Simulation summary

NbTe4 (space group P4/ncc), neutral tellurium monovacancy, 16g (0.03, 0.15, 0.67), tellurium-rich growth by r2SCAN+rVV10 -> defect formation energy without geometry optimisation 1.46 eV, ΔM_tot 0.0 Bohr magnetons
BaCd2P2 (space group P-3m1), neutral cadmium monovacancy, Cd-rich growth conditions by r2SCAN+rVV10 -> defect formation energy without geometry optimisation 2.84 eV, ΔM_tot 0.0 Bohr magnetons
BeS5Zn4 (space group I-4m2), neutral sulfur monovacancy, S-rich growth conditions, 2c site at fractional coordinates (0, 0.5, 0.25) by r2SCAN -> defect formation energy without geometry optimisation 4.53 eV, ΔM_tot 0.0 Bohr magnetons
Ba6Te5 (space group C2/m), neutral Ba vacancy, site 8j at 0.25 0.17 0.25, Ba-rich by r2SCAN+rVV10 -> defect formation energy without geometry optimisation 2.35 eV, ΔM_tot 0.3 Bohr magnetons